When the reaction acetone → C3H5O* + H* (by C-H scission, on the surface's metal atoms) on TiN(100) (clean surface) (1.16 nm² cell) is calculated with r2SCAN+rVV10 (remark: not checked against measurements), the reaction energy (from the separated reactants to the adsorbed products) is -1.25 eV. When an unsupported (110) film with a thickness of 3.05 nm, made of Ag (Fm-3m, no. 225) (21 atomic layers, 300 K, current along [1-10]) is calculated with PBEsol on rescaled r2SCAN geometries (remark: not checked against measurements), the ballistic conductance per width is 36.1 G₀/nm, the ballistic conductance per cross-sectional area is 0.929 ×10¹⁵ S/m², the ratio to the bulk's ballistic conductance per area is 1.00 and the ratio to the bulk's conductivity (at the same constant relaxation time) is 0.970. When an O atom (bonded to 1 In and 2 Ga at 1.87 to 2.23 Å) in a-InGaZnO4 model prepared by cooling at 3 K/ps (defect-free, quenched sample 7) is calculated with r2SCAN with semicore states (remark: such values missed their lab check; a learned potential made the glass), the quadrupole coupling C_Q of ¹⁷O is 6.29 MHz. When a C atom (in C4H12NSi; bonded to N and 3 C) of the adsorbed product of the step O-H* + SiH2(NHtBu)2 → O-SiH2(NHtBu)* + tBuNH2 on hydroxylated (0001) surface of α-Al2O3 with a bridging OH density of 15.3 nm⁻² (coverage 0.73 per nm²) is calculated with r2SCAN ΔSCF on r2SCAN+rVV10 geometries (remark: not checked against measurements; the product may have lower forms), the core-level C 1s binding-energy shift (relative to C bonded to N and 3 C in gaseous SiH2(NHtBu)2) is -0.69 eV, the initial-state part of the C 1s shift (relative to C bonded to N and 3 C in gaseous SiH2(NHtBu)2) is -0.03 eV and the final-state (screening) part of the C 1s shift (relative to C bonded to N and 3 C in gaseous SiH2(NHtBu)2) is -0.66 eV. When breakdown of CHCC already adsorbed on molybdenum (321) into CH* and C2* is calculated with rev-vdW-DF2 (remark: this method missed its lab check), the activation barrier from the adsorbed reactant is 0.76 eV. When the band of the Si-Cl stretch of Cl bonded to Si (mixed with the motion of the slab's own bonds; one mode per cell) at the reacting site before the step Cl* + H* → HCl(g) (with one atom from each of two neighbouring top atoms that aren't dimerised (SiH-Cl and SiH-H); each site atom also has an outer H) on otherwise H-passivated Si(001)-(2×1) surface (2.4 nm² cell) is calculated with r2SCAN+rVV10, the harmonic wavenumber is 533 cm-1 and the harmonic wavenumber with D in place of H is 525 cm-1. We ran CCSD(T)//ωB97X-D3(BJ) on the gas-phase ion-pair formation e⁻ + GeMeCl3 → GeMeCl2⁺ + Cl⁻ + e⁻ (remark: not checked against measurements) and found that its thermochemical threshold energy at 0 K is 8.19 eV. When a gas-phase ligand-exchange intermediate (reactants MoOCl4 + AlI3, products MoOCl3I + AlClI2) (singlet, with both the old and the new bonds) is calculated with PBE0-D3(BJ)//ωB97X-D3(BJ) (remark: not checked against measurements), the enthalpy at 298 K relative to the separated reactants is -74.1 kJ/mol. When the reaction O-H* + RuCp2 → O-Ru(C5H5)* + CpH (RuCp2 = bis(cyclopentadienyl)ruthenium) at a full inhibitor layer of butylphosphonic acid (bound by BuPO3H2 + OH* → PC4H10O3* + H2O; 3.4 per nm²) on a-SiO2 with a surface OH coverage of 4.1 per nm² (1.45 nm² cell, gas at 10 Pa) is calculated with transition-state theory on ωB97M-V//r2SCAN+rVV10 (remark: not checked against measurements; a structure isn't fully relaxed; from a constrained structure, not a true saddle; one patch of a glass that a learned potential made; the slab has a lower form; with estimated vibrations), the log10 of the rate constant of the reaction from the adsorbed state in s⁻¹ (250 °C) is -55.5. We ran r2SCAN on HSE06 geometries on the hafnium vacancy in baddeleyite-type HfO2 (charge -3, spin 1/2, about C1 symmetry, nucleus: Hf with 7 O at 1.91 to 2.30 Å, 2.09 Å from the atom with the most spin) (remark: this charge is never the stable one) and found that its net spin on the atom (in its Voronoi cell) is -0.012 electrons. When gaseous InMe2(OH)⁺ (doublet, cation of: hydroxodimethylindium) is calculated with ωB97X-D3(BJ), the shortest In-C distance (center to ligand) is 2.092 Å, the longest In-C distance (center to ligand) is 2.524 Å, the In-O distance is 1.917 Å, the C-In-C angle is 103 degrees, the smallest C-In-O angle is 89 degrees and the largest C-In-O angle is 168 degrees. We ran HSE06-D3(BJ)//r2SCAN+rVV10 on the etch step F2(g) → F (on a further H) + F (on a further N), with the surface's N-H parted, which frees HF (the first reaction of F2 near the Si-N back bond of (*N)3SiF) on F/NH-terminated a-Si3N4 (4.3 F/nm², 4.3 NH/nm²) (at a site with one N that starts bonded to Si at 1.74, Si at 1.77 and Si at 1.79 Å, 1.16 nm² cell) (remark: one patch of a glass that a learned potential made; one site of one small amorphous model; the surface is metastable, as it has a lower form) and found that its calculated gap of the thin slab with its surface states (before the step) is 4.97 eV, its highest occupied level of the slab (before the step, relative to vacuum) is -6.93 eV and its lowest unoccupied level of the slab (before the step, relative to vacuum) is -1.96 eV. When an O atom (bonded to 1 Ga and 2 Zn; 3.26 Å from the defect) at interstitial H (charge -1; as a hydroxyl; nearest metals Ga at 2.3 Å, Zn at 2.4 Å, Zn at 2.5 Å, Zn at 2.6 Å and Zn at 2.6 Å) in a-In–Ga–Zn–O with cation ratio In:Ga:Zn = 1:3:6 is calculated with HSE06 on r2SCAN geometries (remark: such values missed their lab check; a learned potential made the glass; metals trap two of the electrons, and in HSE06 such forms are almost never as stable as charge +1; includes a lasting rearrangement of the glass; the sign means little, as η is near 1), the quadrupole coupling C_Q of ¹⁷O is -4.21 MHz. We ran r2SCAN-D4//ωB97X-D3(BJ) on gaseous VO(OiPr) (name: isopropoxooxovanadium) (remark: the singlet is spin-contaminated, so the true gap is probably about twice this) and found that its electronic energy of the singlet relative to the triplet is 0.21 eV. When phosphorus at the indium position in InN (charge +2) is calculated with PBEsol (remark: the host's gap nearly or wholly closes in this functional), the on-site force constant of P (softest direction) is 29.0 eV/Å², the on-site force constant of P (intermediate direction) is 29.3 eV/Å² and the on-site force constant of P (stiffest direction) is 29.3 eV/Å². When the aqueous conversion of [Cr(C3H2O4)(H2O)4]⁺ (octahedral, quartet, ligand bound by 2 carboxyl O) to [Cr(C3H3O4)(OH)(H2O)4]⁺ (octahedral, quartet, ligand bound by 1 carboxyl O, protonated at carboxyl O) (balanced by liquid water; ligand, in any protonation state: malonate) is calculated with ωB97M-V/SMD//B3LYP-D4 with no outer waters (remark: not checked against measurements), the standard Gibbs energy change at 25 °C is 32.6 kJ/mol. When O_i in a-In-Zn-O (In:Zn = 1:2) (charge -1, with O bonded to Zn at 1.89 Å, Zn at 1.98 Å, Zn at 2.11 Å) is calculated with r2SCAN (remark: a learned potential made the glass), the Bader charge of that O is -0.95 e. We ran RPBE//rev-vdW-DF2 on *CH3CH(CH3)NCHCH3 → *CH3CH(CH3)NCCH3 + *H on theta-CuAl2(001) (Al-terminated) (remark: not checked against measurements) and found that its reaction energy (each species adsorbed separately) is 0.62 eV. When an interstitial silver atom in 4H-SiC (P63mc, no. 186) (net spin 1 μB at charge +2 and 0 μB at charge +1, in a metastable form at charge +1) is calculated with HISS (remark: such values missed their lab check), the emission width at 0 K (electron capture at charge +2) is 0.40 eV and the emission width at 0 K (hole capture at charge +1) is 0.38 eV. When rutile TiO2 with 2 In for Ti and 2 interstitial Li in 8 formula units (lowest arrangement found, stress-free, space group C2) is calculated with HSE06 on r2SCAN+rVV10 geometries (remark: not checked against measurements), the calculated band gap is 4.09 eV. We ran r2SCAN+rVV10 on the reaction C6H17N2Si* + NH3 → SiMe2(NMe2)2 + NH2* at a full inhibitor layer of bis(dimethylamino)dimethylsilane (bound by SiMe2(NMe2)2 → SiC6H17N2* + ½ H2; 1.9 per nm²) on bare Ru(0001) (1.57 nm² cell) (remark: the reference surface relaxed to a lower form) and found that its H-C distance at the transition state (a bond that the reaction forms) is 1.35 Å, its N-H distance at the transition state (a bond that the reaction breaks) is 1.36 Å, its C-Ru distance at the transition state (a bond that the reaction breaks) is 2.49 Å, its N-Ru distance at the transition state (a bond that the reaction breaks, shorter of two) is 2.33 Å, its N-Ru distance at the transition state (a bond that the reaction breaks, longer of two) is 2.35 Å and its lower bound on the transition state's imaginary frequency is 1325 cm-1. We ran PBEsol ΔSCF on HSE06 geometries on a Si atom (bonded to 4 N at 1.71 to 1.84 Å; 3.1 Å from the defect's centre; 6.9 Å into the amorphous Si3N4 from the interface) at an N vacancy (charge -2; spin moment 1 μB; 4.6 Å into the amorphous Si3N4 from the interface) in a stack of SiO2 film on Si3N4 (remark: atoms' shifts narrowly missed their lab check; one small model of the interface; atoms move off their sites; the frozen core made Si's shifts 12% too large in test molecules) and found that its initial-state part of the Si 2p shift (relative to the mean line inside the amorphous Si3N4 without the defect) is -0.66 eV and its final-state (screening) part of the Si 2p shift (relative to the mean line inside the amorphous Si3N4 without the defect) is -0.07 eV. When a surface Si atom (bonded to 4 Ni and Si, and to O of the adsorbate; 0.1 Å below the adsorbate-free surface's top heavy atom) beside reacted Cr(CO)6 (split into C5CrO5 (on Ni and Si) and CO (on Ni)) on clean (010)-oriented NiSi surface (Pnma convention, b shorter than a and c) (coverage 0.89 per nm²) is calculated with PBEsol ΔSCF on r2SCAN+rVV10 geometries (remark: its lab check passed, but had no case like this; the thin slab distorts; the surface is metastable, as it has a lower form; other products may be lower), the core-level Si 2p3/2 binding energy (from the Fermi level, calibrated to one measured line) is 100.19 eV and the core-level Si 2p3/2 binding-energy shift (relative to the substrate's own line) is 0.42 eV. When the reaction Si-O + HCl → Si-Cl + H-O of one molecule with one Si-O bond in PSG with a 1:8 P:Si atomic ratio (modeled as Si32P4O74) (at one 1.63 Å bond picked for a low product, with the attacked Si bonded to 4 O, and the leaving O to 2 Si at an angle of 137° to the bond) is calculated with r2SCAN on r2SCAN+rVV10 geometries (remark: not checked against measurements; the glass is a bond-switching model; the starting state may be no true minimum), the energy of the molecule beside the bond before it reacts (relative to the free gas and the empty glass) is -0.17 eV.